HSE06 ΔSCF on r²SCAN+rVV10 geometries predicts that an O atom (bonded to C, and to Al of the surface) of intact adsorbed MeCHO on amorphous Al2O3 surface at a coverage of 7.2 OH per nm² (adsorbed at an areal density of 0.90/nm²) (remark: one small patch, and a learned potential made the glass; the surface is metastable, as it has a lower form; at best metastable, as a reacted form is lower; less sure, as electrons probably drifted into a level that the hole pulls down) has a core-level O 1s binding energy (from the vacuum level of the adsorbate-free surface, calibrated to one measured line) of 538.95 eV and a core-level O 1s binding-energy shift (relative to the substrate's own line) of 2.96 eV.
PBEsol ΔSCF on r²SCAN+rVV10 geometries gives a surface O atom (bonded to 2 Hf, and to B of the adsorbate; 0.6 Å below the adsorbate-free surface's top heavy atom) beside intact adsorbed BCl3 on OH-terminated m-HfO2(-111) (terminal OH: 2.3 nm⁻², bridging OH: 2.3 nm⁻²) (adsorbed at an areal density of 0.76/nm²) (remark: its lab check passed, but had no case like this; a bond of the surface opens) a core-level O 1s binding energy (from the vacuum level of the adsorbate-free surface, calibrated to one measured line) of 536.30 eV and a core-level O 1s binding-energy shift (relative to the substrate's own line) of 0.95 eV.
PBEsol ΔSCF on r²SCAN+rVV10 geometries gives a surface O atom (bonded to Si, and to Si of the adsorbate; 0.4 Å below the adsorbate-free surface's top heavy atom) beside the adsorbed product of the step O-Si(OEt)3* + H2O → O-Si(OH)(OEt)2* + EtOH (earlier: Si(OEt)4 binds at O-H and loses OEt as EtOH) on α-cristobalite SiO2(101) with 4.9 single silanols per nm² (coverage 0.61 per nm²) (remark: its lab check passed, but had no case like this; the product may have lower forms) a core-level O 1s binding energy (from the vacuum level of the adsorbate-free surface, calibrated to one measured line) of 538.07 eV and a core-level O 1s binding-energy shift (relative to the substrate's own line) of 0.12 eV.
HSE06 ΔSCF on r²SCAN+rVV10 geometries gives a surface O atom (bonded to H and Si, and to Hf of the adsorbate; level with the adsorbate-free surface's top heavy atom; one of 2 alike) beside intact adsorbed HfF4 on silicon (100) surface (2×1) whose dimers each carry one hydrogen atom and one OH group, with all the groups on the same side of the row (adsorbed at an areal density of 0.85/nm²) (remark: its lab check passed, but had no case like this) a core-level O 1s binding energy (from the vacuum level of the adsorbate-free surface, calibrated to one measured line) of 537.45 eV.
PBEsol ΔSCF on r²SCAN+rVV10 geometries gives a surface O atom (bonded to Ga and Zn, and to Ga of the adsorbate; 0.6 Å below the adsorbate-free surface's top heavy atom) beside reacted GaMe3 (split into C2H6Ga (on O) and CH3 (on Ga)) on amorphous InGaZnO4 with 6.9 OH per nm² (coverage 0.86 per nm²) (remark: its lab check passed, but had no case like this; one small patch, and a learned potential made the glass; the surface is metastable, as it has a lower form; other products may be lower) a core-level O 1s binding energy (from the vacuum level of the adsorbate-free surface, calibrated to one measured line) of 535.27 eV and a core-level O 1s binding-energy shift (relative to the substrate's own line) of 0.62 eV.